DFT results

## BaRu2P2 (space group I4/mmm)
DFT-PBE results
DOS within ~0.4 eV of EF: 0.340 states/eV per atom